Simulation summary

Q: What does GFN1-xTB (tight binding) give for InGa3AlP5 (R3m) (+2.25% biaxial strain in the (0001) plane)?
A: The strain energy is 9.946 meV per atom and the avg. in-plane stress (+ = tension) is 3.002 GPa.